First-principles data

r²SCAN+rVV10 run on H2 adsorbed on α-cristobalite SiO2(101) with 4.9 F per nm², coverage 0.61 per nm², intact finished: minimum non-bonding separation of adsorbate H from surface O = 2.89 angstrom, largest H-H bond length change upon adsorption = 0.002 angstrom